Crystal & Space group & Method & Result \\
\hline
SrPtSn3 & I4mm & r2SCAN & N(EF) 0.33 per eV per atom \\
FeRh4ZnIn2 & P4/mmm, #123 & r2SCAN & local magnetic moment on Fe 3.48 μB; local magnetic moment on Rh 0.33 μB \\
Ba5P3H & P63/mcm, #193 & r²SCAN+rVV10 & Bader volume averaged over Ba sites 28.4 Å³; Bader volume averaged over P sites 39.0 Å³; Bader volume averaged over H sites 15.1 Å³ \\
Sr2Ag3Zn4Ga & P-4m2, #115 & r2SCAN & shear modulus G 14.6 GPa; modulus of elasticity 40.4 GPa; Poisson's ratio σ 0.38; ρ_calc 6.44 g cm⁻³; bulk modulus of elasticity 57.9 GPa; universal anisotropy 1.2 \\